{"compound": "beta-Si3N4 (0001) (clean surface)", "system": "C atom (bonded to 2 H, N and C; C-N 1.50 Å, C-C 1.52 Å) of intact adsorbed Zr(NEtMe)4, adsorbed at a surface density of 0.67 × 10¹⁴ per cm²", "method": "r2SCAN on r2SCAN+rVV10 geometries", "remark": "the surface is metastable, as it has a lower form; partly dissociated, with a bond stretched by over 18%", "initial-state Bader charge of C (no core hole) [e]": 0.27, "q_Bader(C) with the core hole (hole charge included) [e]": -0.79, "increase in the adsorbate's Bader electron population with the core hole (an overestimate of the charge transfer)": 0.16}
{"compound": "hexagonal La2O3", "space_group": "P-3m1", "system": "Ni on La's site, net spin 4 μB at charge +1 and 3 μB at charge 0", "method": "HISS", "remark": "the same atoms are lower as another defect; such values missed their lab check", "reorganization energy in charge state +1, from the optimized geometry of charge state 0 [eV]": 1.14, "Huang–Rhys factor for lattice relaxation after the charge-state change 0 → +1, evaluated in charge state +1": 41, "accepting-mode phonon energy ħΩ for charge state +1, along the +1/0 configuration coordinate [meV]": 23, "reorganization energy in charge state 0, from the optimized geometry of charge state +1 [eV]": 1.25, "Huang–Rhys factor for lattice relaxation after the charge-state change +1 → 0, evaluated in charge state 0": 41, "accepting-mode phonon energy ħΩ for charge state 0, along the +1/0 configuration coordinate [meV]": 26}
{"compound": "cubic titanium nitride", "space_group": "Fm-3m, #225", "system": "Cd diffusing by the vacancy mechanism, N-site substitutional–vacancy pair, vacancy also on the N site", "method": "r²SCAN", "Bader atomic charge of cadmium in the transition-state configuration [e]": -0.34, "magnetic moment of Cd at the transition state [μ_B]": 0, "relaxation volume ΔV_rel at the transition state [Å³]": 22.5, "minimum Cd-N distance at the transition state [Å]": 2.09, "minimum Cd-Ti distance at the transition state [Å]": 2.37}
{"compound": "amorphous In-Ga-Zn oxide (In:Ga:Zn = 4:1:1)", "system": "metal atom (of those within 4 Å) whose 1s level changes most at an O vacancy (charge +2)", "method": "HSE06 ΔSCF on r2SCAN geometries", "remark": "not checked against measurements; a learned potential made the glass; without the cell's charged background, about 0.2 eV higher per unit of positive charge; most sites include a lasting rearrangement of the glass", "avg. ΔBE(In 3d) (22 In sites, vs. mean In BE of the defect-free film) [eV]": 0.47, "lower end of the range of In 3d binding-energy shifts ΔEb at 22 In sites (zero at the In mean of the film without defects) [eV]": -0.66, "ΔBE(In 3d) relative to the In mean in the defect-free film (max of 22 In sites) [eV]": 0.96}